monoclinic Zn₂Sc₂S₅ (space group Cc, #9) by r²SCAN+rVV10 -> calculated band gap 1.52 eV